Formula & Symmetry & Case & Method & Remark & Result \\
\hline
amorphous In-Ga-Zn oxide (In:Ga:Zn = 2:1:1) & - & O atom (bonded to 2 Ga and 2 Zn; 3.19 Å from the defect) at an O vacancy (charge 0; the missing O was bonded to 2 Ga and 1 Zn; nearest metals Ga at 1.4 Å, Ga at 1.5 Å, Zn at 2.1 Å, Ga at 2.8 Å and Ga at 3.7 Å) & r2SCAN & not checked against measurements; a learned potential made the glass; with the core hole its sign may differ & initial-state O 1s binding energy relative to the average for oxygen in the defect-free film 0.29 eV; O 1s BE shift (initial state only, same atom, defective minus pristine) -0.20 eV \\
a single W adatom on Ru(0001) with In in a quarter of its top layer & - & - & PBEsol & the same calculation in r2SCAN+rVV10 missed its lab check on metal adatoms; the added element's arrangement is assumed & adatom adsorption energy, E$_{ads}$ = E(slab+atom) − E(slab) − E(atom) -7.518 eV \\
dissociation of Al(CH$_3$CH(CH$_2$)CH$_3$)3F* into Al(CH$_3$CH(CH$_2$)CH$_3$)2F* and CH$_3$CH(CH$_2$)CH$_3$* on Al-terminated Al$_3$Ta(110) & - & - & harmonic transition-state theory on optB88-vdW//rev-vdW-DF2 & the same calculation in rev-vdW-DF2 missed its lab check on barriers; the barrier may be too low, as DFT didn't follow the whole path & log10 k$_{fwd}$ (s⁻¹) at 200 °C 5.2; log10 k$_{fwd}$ (s⁻¹) at 300 °C 6.5; log10 k$_{fwd}$ (s⁻¹) at 400 °C 7.4; log10 k$_b$ (s⁻¹ per site, unit coverages) at 300 °C 4.6 \\
amorphous MoO$_3$ with 4.1 OH/nm² (model of the native oxide on Mo) & - & reaction Hf(NMe2)4 → Hf(NMe2)3* + NMe2* (Hf(NMe2)4 = tetrakis(dimethylamido)hafnium) at a full inhibitor layer of butanethiol (bound by BuSH + OH* → C4H9S* + H2O; 4.1 per nm²), supercell area of 1.46 nm² & HSE06-D3(BJ)//r2SCAN+rVV10 & not checked against measurements; a structure isn't fully relaxed; a surface atom is drawn up, over an unknown barrier; in the adsorbed product the ligand only bridges to the surface; includes a rearrangement of the surface; its electronic state is in doubt; one patch of a glass that a learned potential made & reaction energy before product desorption, relative to the separated reactants -0.07 eV \\
Pt in place of one Ir atom 0.7 Å below the stepped Ir(211) surface & - & - & RPBE on rescaled rev-vdW-DF2 geometries & the same calculation in rev-vdW-DF2 missed its lab check on pure metals & E$_{sub}$ (Pt replacing Ir, solid Pt and Ir as references) -0.19 eV; segregation energy ΔE$_{seg}$ referenced to a like site 4.6 Å beneath the surface (negative values favour this site) -0.46 eV \\
Ni & Fm$\bar{3}$m & lattice vacancy neighboring a substitutional platinum atom, at the lowest point of the migration energy curve & RPBE & a rival form or path lies close; this method missed its lab check & algebraically smallest eigenvalue of P$_{ij}$, the elastic dipole tensor (positive if the crystal expands) 0.4 eV; median of the three elastic dipole tensor eigenvalues (positive when the crystal tends to expand) 2.0 eV; highest principal component of the elastic dipole tensor, P$_{max}$ (positive for expansion of the host) 2.5 eV \\
amorphous multicomponent oxide with In, Ga and Zn cations in a mole ratio of 5:1:3 & - & O atom (bonded to 2 In and 2 Zn; to 3 In and 1 Zn without the defect; 2.74 Å from the defect) at interstitial H (charge -1; as a hydroxyl; nearest metals Zn at 2.7 Å, In at 2.8 Å, In at 2.8 Å, In at 2.8 Å and Zn at 2.9 Å) & HSE06 on r2SCAN geometries & such values missed their lab check; a learned potential made the glass; it may ionize in a larger cell; metals trap two of the electrons, and in HSE06 such forms are almost never as stable as charge +1; includes a lasting rearrangement of the glass; the sign means little, as η is near 1 & ¹⁷O NMR quadrupolar coupling parameter C_Q -1.87 MHz \\
AlCl/Mo(110) & - & A = 1.12 nm² & rev-vdW-DF2 & not checked against measurements; at best metastable in rev-vdW-DF2; lies above a mixture of thinner and denser layers in rev-vdW-DF2 & integral adsorption energy per adsorbate at 5.3 nm⁻² (negative if bound) -2.93 eV \\
SiMe4 adsorbed on bare β-Ga2O3(010) & - & associative (non-dissociative) adsorption at 0.73 nm⁻² & RPBE-D3//r2SCAN+rVV10 & not checked against measurements; the surface is metastable, as it has a lower form & E$_{ads}$ (negative for stable adsorption) -0.59 eV \\
α-cristobalite SiO$_2$(101) surface with 4.9 single silanol groups per nm² & - & band of the O-H stretch of OH bonded to Si (one mode per cell) at the reacting site after the step O-HfCl3* + H2O → O-HfCl2(OH)* + HCl (earlier: HfCl4 binds at O-H and loses Cl as HCl), simulation cell of 1.6 nm² & rev-vdW-DF2 & the product may have lower forms & d$_{avg}$ of the bonds involved in the stretching mode 0.974 Å \\
planar-constrained hexagonal h-Ga$_{0.75}$Sc$_{0.25}$N with 16.7% of the cations replaced by B & - & zero stress, one Ga$_{28}$Sc$_{12}$B$_8$N$_{48}$ special quasirandom structure (SQS) & HSE06 on r2SCAN+rVV10 geometries & not checked against measurements & total energy relative to the wurtzite structure 221.8 meV per formula unit \\
breaking of the In-P bond in a cluster model of InP, In(OH)$_2$(H$_2$O)-PH$_2$, on reaction with HF in the aqueous phase & - & no further explicit waters, etchant at 1 mol/L, a path on which the metal first binds the new group & DLPNO-CCSD(T)/CBS//B3LYP-D4 plus ωB97M-V/SMD solvation & this method missed its lab check; the metal has fewer neighbors than in many solids, so may react far more easily than its film; the metal may hold too few waters; ωB97M-V's barriers on metals are below measured ones & activation free energy at 25 °C (largest rise from the reactants or any earlier minimum, on or off the pathway) 106.2 kJ/mol; base-10 logarithm of the per-bond Eyring rate in s⁻¹ at 25 °C and an etchant concentration of 1 mol L⁻¹ -5.8 \\
perovskite SrHfO$_3$ with 1 Mg and 2 Ta both substituting for Hf per 8 formula units & - & most favorable arrangement found, cell and ions relaxed, space group P$\bar{1}$, referred to pseudo-cubic axes a ≤ b ≤ c & LDA & the same calculation in PBEsol on the r2SCAN+rVV10 structure missed its lab check & optical dielectric constant ε$_{opt}$ (E ∥ a) 4.51; clamped-ion permittivity along the b axis 4.48; ε$_∞$ (E ∥ c) 4.51 \\
hydroxylated m-HfO$_2$($\bar{1}$11) with terminal and bridging OH coverages of 2.3 and 2.3 nm⁻² & - & surface Hf atom (bonded to 6 O, and to O of the adsorbate; 1.9 Å below the adsorbate-free surface's top heavy atom) beside the adsorbed product of the step O-Hf(C5H5)(NMe2)2* + O3 → O-Hf(C5H5)(NMe2)(NMeCH2-OOOH)* (earlier: HfCp(NMe2)3 binds at O-H and loses NMe2 as HNMe2), coverage = 0.76/nm2 & r2SCAN on r2SCAN+rVV10 geometries & the product may have lower forms & ground-state q$_{Bader}$(Hf) 2.65 e; Bader charge of Hf with the core hole (hole charge included) 2.80 e \\
Ta-O hydrolysis step in acidic wet etching of Ta$_2$O$_5$ (modeled by the TaO(OH)$_2$-OTaO(OH)$_2$ cluster) with aqueous H$_3$O⁺ & - & 2 additional explicit water molecules, 1 M etchant, hydrolysis & LC-ωPBE-D3(BJ)/SMD//B3LYP-D4 & this method missed its lab check; includes the metal's uptake of water; the metal may hold too few waters; forms with a further bridge, which can be much lower, were left out & complexation free energy at 25 °C (reactant complex minus separated reactants) -61.4 kJ/mol; Gibbs energy of activation Δ‡G from separated reactants (tantalum–oxygen bond cleavage, T = 25 °C) 7.0 kJ/mol; Gibbs free energy change from the separated reactants to the product complex at 25 °C -30.6 kJ/mol \\
gas-phase dissociation SiH(OEt)2⁻ → Si(OEt)2⁻ + H & - & - & ωB97M-V//ωB97X-D3(BJ) & not checked against measurements & reaction energy for dissociation at 0 K 3.28 eV \\
(Mg, Ta) co-doped layered hexagonal AlN with 25% Mg and 12.5% Ta on the cation sites, layers held flat & - & zero stress, one Al$_{30}$Mg$_{12}$Ta$_6$N$_{48}$ special quasirandom structure (SQS) & PBEsol & not checked against measurements & total energy relative to the wurtzite structure 26.4 meV per formula unit \\
bare C54-TiSi2(001) & - & Si atom (in C3H9Si; bonded to 3 C, and to Si of the surface) of reacted SiHMe3 (split into C3H9Si (on Si and Ti) and H (on Si and Ti)), coverage 0.64 per nm² & PBEsol ΔSCF on r2SCAN+rVV10 geometries & not checked against measurements; the thin slab distorts; the surface is metastable, as it has a lower form; other products may be lower & core-level Si 2p3/2 binding-energy shift (relative to Si bonded to H and 3 C in gaseous SiHMe3, after adding the adsorbate-free surface's work function) -1.95 eV \\
reaction Ni(iPr-dad)* → Ni(CH3CH(CH3)NCHCNCH(CH3)CH3)* + H* on Si-terminated NiSi2(111) & - & iPr-dad: 1,4-diisopropyl-1,4-diazabutadiene & harmonic transition-state theory on optB88-vdW//rev-vdW-DF2 & the same calculation in rev-vdW-DF2 missed its lab check on barriers & log10 k$_{fwd}$ (s⁻¹) at 200 °C 3.6; log10 k$_{fwd}$ (s⁻¹) at 300 °C 5.4; log10 k$_{fwd}$ (s⁻¹) at 400 °C 6.7; log10 k$_b$ (s⁻¹ per site, unit coverages) at 300 °C 7.0 \\
gallium zinc oxide (amorphous, 2 Ga per 1 Zn) & - & O atom (neighbours Ga at 1.89 Å (which has 4 O), Ga at 1.91 Å (4 O), Ga at 1.96 Å (5 O); 2.47 Å from the defect) at an O vacancy (charge +2; the missing O was bonded to 3 Ga; nearest metals Ga at 2.2 Å, Ga at 2.2 Å, Ga at 2.8 Å, Ga at 3.3 Å and Zn at 3.4 Å) & HSE06 ΔSCF on r2SCAN geometries & not checked against measurements; a learned potential made the glass; includes a lasting rearrangement of the glass; without the cell's charged background, about 0.2 eV higher per unit of positive charge & O 1s binding energy relative to the average for oxygen in the defect-free film 0.21 eV \\
4H-CSi & - & interstitial hydrogen neighboring substitutional nitrogen on the carbon site, 4H polytype, charge 0, on the C site with 4 Si at 1.89 Å, atom: C with 4 Si at 1.89 to 1.90 Å, 3.1 Å from the defect & HSE06 ΔSCF on r2SCAN geometries & such values missed their lab check & carbon 1s core-electron binding energy minus its value at the same site in the defect-free lattice 0.18 eV; C 1s core-level binding energy shift relative to the average over C sites in the perfect crystal 0.15 eV \\
(1 1 0) SiTi surface & Pnma & outer planes as cut: Si/Ti/Ti/Si at depths of 0.0/0.4/0.9/1.3 Å, axes: 6.5 × 3.6 × 5.0 Å & r2SCAN+rVV10//rev-vdW-DF2 & not checked against measurements & specific surface energy 2.17 J m⁻² \\
an adatom of Ni on free-standing monolayer 1T-ZrS2 & - & - & HSE06 & such sites, shapes and spins missed their lab check & vertical height of Ni above the outermost atomic layer of the monolayer, charge state +1 0.61 Å; Ni Bader charge, charge state +1 0.54 e; total spin magnetization for charge state 0 0.0 Bohr magnetons; nearest-neighbour Ni–S distance in charge state 0 2.17 Å; vertical height of Ni above the outermost atomic layer of the monolayer, charge state 0 0.34 Å; Ni Bader charge, charge state 0 0.19 e \\
RhAl & Pm-3m & Co on Rh's site & RPBE & not checked against measurements; it's magnetic in only some functionals & E$_f$ − E$_f$,min for Co sites, Rh-rich limit bounded by zero native defect formation energy 0.62 eV; E$_f$ − E$_f$,min for Co sites, Al-rich limit bounded by zero native defect formation energy 0.00 eV; ΔE$_f$ relative to the most stable Co site (midpoint chemical potentials) 0.00 eV \\
a free-standing (0001) film of 10 cation layers cut from layered hexagonal (P63/mmc) GaN & - & indexed on a 3.3 × 3.3 × 4.7 Å cell, bare & r2SCAN+rVV10 & not checked against measurements & average bond length of 4-fold coordinated surface N 2.01 Å; average q$_{Bader}$ of surface N bound to 4 cations -1.61 e \\
planar-constrained hexagonal h-GaN with 50% of the cations replaced by In & - & zero stress, one Ga$_{24}$In$_{24}$N$_{48}$ special quasirandom structure (SQS) & r2SCAN+rVV10 & - & average volume per cation 25.83 Å³; lattice parameter ratio c/a 1.375 \\
single Zn interstitial in bond-switching amorphous SiO$_2$ of ordinary density & - & charge state +2, E$_F$ at midgap, averaged over the lowest-energy site of each cell & DD-PBE0 on r2SCAN geometries & not checked against measurements; the glass is a bond-switching model & solution energy relative to a free Zn atom 0.15 eV \\
N in an interstice of the coincidence-type interphase boundary between (110)-oriented tetragonal MoSi$_2$ and (0001)-oriented, Ta-terminated WC-type TaN & - & solute coverage 1 atom per 0.71 nm², 4:9 coincidence cell, 0.1° rotation, TaN strained 2.8% and 2.5% & RPBE & the same calculation in r2SCAN missed its lab check; an idealized interface, with no sites tried inside the TaN; the conductor would break within itself first & Rice-Wang embrittlement energy per solute atom, signed negative for embrittlers and positive for cohesion enhancers, solute ending up on the MoSi$_2$ fracture surface -0.20 eV \\
amorphous InGaZnO$_4$ cooled from the melt at 270 K/ps & - & O atom (bonded to 1 Ga and 3 Zn; 3.45 Å from the defect) at interstitial H (charge +1; as a hydroxyl; nearest metals In at 2.5 Å, Zn at 2.5 Å, Zn at 2.7 Å, Zn at 2.7 Å and In at 2.7 Å) & r2SCAN & such values missed their lab check; a learned potential made the glass & ¹⁷O NMR quadrupolar coupling parameter C_Q -2.90 MHz; quadrupole asymmetry parameter η 0.28 \\
gas-phase reaction Al(OMe)3 + H2S → Al(OMe)2(SH) + MeOH & - & - & transition-state theory on ωB97M(2)//PBE0-D3(BJ) & not checked against measurements; the saddle lies below the separated products; the reactants first form a complex; the barrier from the reactants' complex may be much higher & log10(k′/s⁻¹), with k′ the pseudo-first-order rate constant at 100 Pa co-reactant and 200 °C 4.0; log10(k′/s⁻¹), with k′ the pseudo-first-order rate constant at 100 Pa co-reactant and 300 °C 3.8; log10(k′/s⁻¹), with k′ the pseudo-first-order rate constant at 100 Pa co-reactant and 400 °C 3.6 \\
gallium zinc oxide (amorphous, 1 Ga per 1 Zn) & - & Zn atom (bonded to 5 O at 1.99 to 2.27 Å), pristine, quenched model 1 & r2SCAN & such values missed their lab check; a learned potential made the glass & electric quadrupole interaction constant C_Q(⁶⁷Zn) 18.6 MHz; quadrupole asymmetry parameter η 0.16 \\
reaction Al(CH3CH(CH2)CH3)2* → Al(CH3CH(CH2)CH3)* + CH3CH(CH2)CH3* on Al-terminated Al3Ti(110) & - & - & r2SCAN+rVV10//rev-vdW-DF2 & this method puts whole depositions too far uphill & reaction energy E$_{rxn}$, non-interacting separate adsorbates 0.01 eV \\